(001) V$_6$Mo$_2$Mn surface [C2/m], d$_{slab}$ = 12.6 Å by r2SCAN => surface energy σ 3.22 J/m2
(0001) CrRh$_3$ surface [P6$_3$/mmc], d$_{slab}$ = 4.2 Å by PET-OMat-S (machine-learned potential) => surface energy σ 2.08 J/m2
(010) TaCo surface [Cmcm], d$_{slab}$ = 12.4 Å by AM05 (remark: doubtful: it includes the strain energy of another functional's geometry) => surface energy σ 3.20 J/m2
(110) silver aluminum oxide surface [I$\bar{4}$2d], d$_{slab}$ = 7.0 Å by HSE06 => surface energy σ 1.34 J/m2